Calculated properties

PBE0 run on A15 Cr3Ir finished: enthalpy of formation = 0.11 eV per atom
GGA-PBE run on NaCl-type YbSe finished: enthalpy of formation = -1.93 eV per atom; vs experiment: formation enthalpy -443.9 kJ/mol (298 K)